DFT results

Calculations on interstitial C near the interface of SiO$_2$ with the ±c faces of 4H-SiC (depth 4.5 Å in a-SiO$_2$ from interface 2 with the C face (000$\bar{1}$) of 4H-SiC, bonding 1O+1Si (charge +2) and 1O+2Si (charge -2)) with HSE06 hybrid DFT (remark: one site in one model; one charge is only metastable; includes a wider rearrangement of the stack; its rebonding leaves an atom further out short of a bond; involves a charge that breaks a bond of the interface's own; not converged with the cell's size; this method missed its lab check) yield a (-1/-2) charge transition level above the VBM of 4H-SiC of 3.81 eV, an energy of the 4H-SiC CBM above the -1/-2 transition level of -0.67 eV, an ε(-1/-2) − E$_{VBM}$, a-SiO$_2$ of 5.99 eV and an E$_C$ − E$_t$ (-1/-2, a-SiO$_2$) of 1.48 eV. Calculations on a carbon vacancy close to the interface between an Al$_2$O$_3$ overlayer and 4H-SiC(0001) (SiC side of interface 1 between Si-face 4H-SiC(0001) and Al$_2$O$_3$, depth 1.4 Å, site with bonds to 4 Si) with TASK (remark: one site in one model; one charge is only metastable; the defect moves or rebonds away from this site; not converged with the cell's size; the same calculation in HSE06 missed its lab check) yield a (+4/+2) charge transition level above the VBM of 4H-SiC of -0.12 eV and a (+3/+2) charge transition level above the VBM of 4H-SiC of -0.26 eV.